CaCu5-type LaCu₅ by phonons alone in r²SCAN, at 300 K => mean free path of electrons at 300 K in r2SCAN, with any correction for spin-orbit coupling 5.1 nm, phonon-limited resistivity at 300 K in r2SCAN, with any correction for spin-orbit coupling 23.15 μΩ cm
Nb2AlC MAX phase (P63/mmc) by phonons alone in r²SCAN, at 300 K => mean free path of electrons at 300 K in r2SCAN, with any correction for spin-orbit coupling 8.8 nm, phonon-limited resistivity at 300 K in r2SCAN, with any correction for spin-orbit coupling 16.22 μΩ cm
hexagonal Ru7 Ta1 (P6̄m2) by the Boltzmann equation for a metal (on r²SCAN's electron-phonon coupling, with PBEsol's spin-orbit correction) => mean free path of electrons at 300 K in r2SCAN, with any correction for spin-orbit coupling 3.5 nm, phonon-limited resistivity at 300 K in r2SCAN, with any correction for spin-orbit coupling 24.70 μΩ cm, resistivity at 300 K of a square wire 8 nm wide in r2SCAN, with any correction for spin-orbit coupling 23.8 μΩ cm, Drude lifetime of the electrons at 300 K 6.1 fs, ratio of the highest to the lowest resistivity by direction in r2SCAN, with any correction for spin-orbit coupling 1.55, phonon-limited resistivity at 300 K along the best direction in r2SCAN, with any correction for spin-orbit coupling 18.87 μΩ cm
orthorhombic Mg5 Rh6 V1 (Cmmm) by phonons alone in r²SCAN, at 300 K => mean free path of electrons at 300 K in r2SCAN, with any correction for spin-orbit coupling 12.6 nm, phonon-limited resistivity at 300 K in r2SCAN, with any correction for spin-orbit coupling 10.73 μΩ cm
GaZr3N2 (P63/mmc) by phonons alone in r²SCAN, at 300 K => mean free path of electrons at 300 K in r2SCAN, with any correction for spin-orbit coupling 3.3 nm, phonon-limited resistivity at 300 K in r2SCAN, with any correction for spin-orbit coupling 67.59 μΩ cm
post-perovskite NaIrO₃ by the Boltzmann equation for a metal (on r²SCAN's electron-phonon coupling, with PBEsol's spin-orbit correction) => mean free path of electrons at 300 K in r2SCAN, with any correction for spin-orbit coupling 3.3 nm, phonon-limited resistivity at 300 K 74.61 μΩ cm, resistivity at 300 K of a square wire 8 nm wide in r2SCAN, with any correction for spin-orbit coupling 44.7 μΩ cm, Drude lifetime of the electrons at 300 K in r2SCAN, with any correction for spin-orbit coupling 12.4 fs, ratio of the highest to the lowest resistivity by direction in r2SCAN, with any correction for spin-orbit coupling 114.91, phonon-limited resistivity at 300 K along the best direction in r2SCAN, with any correction for spin-orbit coupling 41.00 μΩ cm
tetragonal La2 O1 Sb1 (P4/nmm) by the Boltzmann equation for a metal (on r²SCAN's electron-phonon coupling, with PBEsol's spin-orbit correction) => mean free path of electrons at 300 K in r2SCAN, with any correction for spin-orbit coupling 5.2 nm, phonon-limited resistivity at 300 K 46.94 μΩ cm, resistivity at 300 K of a square wire 8 nm wide in r2SCAN, with any correction for spin-orbit coupling 44.3 μΩ cm, Drude lifetime of the electrons at 300 K in r2SCAN, with any correction for spin-orbit coupling 10.1 fs, ratio of the highest to the lowest resistivity by direction in r2SCAN, with any correction for spin-orbit coupling 7.97, phonon-limited resistivity at 300 K along the best direction in r2SCAN, with any correction for spin-orbit coupling 33.25 μΩ cm
cubic Co3 Ni1 Si8 (Pm3̄m) by phonons alone in r²SCAN, at 300 K => mean free path of electrons at 300 K in r2SCAN, with any correction for spin-orbit coupling 15.3 nm, phonon-limited resistivity at 300 K in r2SCAN, with any correction for spin-orbit coupling 8.55 μΩ cm
orthorhombic N1 Ti2 Zn1 (Cmcm) by phonons alone in r²SCAN, at 300 K => mean free path of electrons at 300 K in r2SCAN, with any correction for spin-orbit coupling 3.8 nm, phonon-limited resistivity at 300 K in r2SCAN, with any correction for spin-orbit coupling 54.64 μΩ cm
CaY2O2 (I4/mmm) by phonons alone in r²SCAN, at 300 K => mean free path of electrons at 300 K in r2SCAN, with any correction for spin-orbit coupling 14.9 nm, phonon-limited resistivity at 300 K 17.20 μΩ cm
Ti4AgIn (Cmmm) by phonons alone in r²SCAN, at 300 K => mean free path of electrons at 300 K in r2SCAN, with any correction for spin-orbit coupling 6.8 nm, phonon-limited resistivity at 300 K 34.60 μΩ cm
tetragonal Al3 Ho4 Li1 (I4/mmm) by phonons alone in r²SCAN, at 300 K => mean free path of electrons at 300 K in r2SCAN, with any correction for spin-orbit coupling 9.3 nm, phonon-limited resistivity at 300 K in r2SCAN, with any correction for spin-orbit coupling 60.98 μΩ cm